Simulation summary

ZrCo6Ge6 (P6/mmm, no. 191), +1% (0001) biaxial strain | r2SCAN+rVV10 | D(E) averaged from about 0.4 eV below to about 0.4 eV above E_F: 0.585 states/eV per atom | strain-induced change in total energy: 2.705 meV per atom | mean in-plane normal stress in the tension-positive convention: 3.357 GPa